DFT results

triclinic Ta₃NbP₈ (P1); r²SCAN; average nearest-neighbor distance around Ta (CN = 11) 2.758 Å